1. clean GaSb(110), reaction Zn(CH3)2(g) → ZnCH3* + CH3* (dissociative adsorption; ZnCH3 goes to the Sb atom and CH3 to the Ga atom) at two bonded surface atoms (bare Ga and bare Sb), 1.58 nm² cell: r²SCAN+rVV10 length of the new Zn-Sb bond in the product 2.53 Å, length of the new C-Ga bond in the product 1.97 Å